Simulation summary

LAK gives W3Nb2TaC5 in Cm (remark: doubtful: it includes the strain energy of another functional's geometry) an E_mix (ref. Nb3W3C5 and Ta3W3C5, both Cm) of -4.863 meV per atom.